Calculated properties

* orthorhombic LiGaO2 in Pna21, orthorhombic: hybrid DFT (HSE06) heat of formation -2.11 eV per atom
* MgOsB2 in Pnma: DFT (r2SCAN) G 103 GPa, Young modulus 266 GPa
* monoclinic Bi3SbS6 in Pc, monoclinic: hybrid DFT (HSE06) calculated min. direct gap 0.75 eV
* tetragonal CuAu3Ga2Al2Te8 in P-4, tetragonal, temperature: 600, bands: hse06, carriers: holes, doping: 19: r2SCAN's bands fitted to HSE06's (with spin-orbit coupling) input bandgap (HSE06+SOC) 0.83 eV
* (10-11)-oriented trigonal GaBCH3F3 surface in P-3m1, trigonal: r2SCAN+D4 (remark: perhaps lowered by a distortion) surface energy 0.04 J/m^2
* tetragonal HgBeTe2 in I-42d, tetragonal: HSE06+D3 calculated min. direct gap 1.91 eV, calculated Eg (with SOC) 1.61 eV, density 7.29 g/cm^3, energy relative to competing phases 11 meV/atom
* Na2ZnPbSn4 in Cc: DFT (r2SCAN) calculated band gap 0.49 eV
* cubic Hf3N4: AMSET without the carriers' screening of phonons (r2SCAN's bands fitted to HSE06's, with spin-orbit coupling) relative contribution of polar optical phonons to hole scattering in the pure crystal at 600 K 97 %, thermoelectric power factor (PF) anisotropy ratio, best/worst axis, with hole doping optimized for the best axis (AMSET, T = 600 K) 1.0, p-type PF_max (AMSET, best axis, 600 K) 12.7 μW/(cm K²), σ (p = 10¹⁹ cm⁻³, 600 K, AMSET) 49 S/cm, hole drift mobility μ computed using AMSET at a carrier density of 10¹⁹ cm⁻³ and 600 K 31 cm² V⁻¹ s⁻¹